According to HSE06 hybrid DFT, GdPoAt (Pmmn, no. 59) has a theoretical smallest direct band-gap energy Eg,dir of 1.71 eV.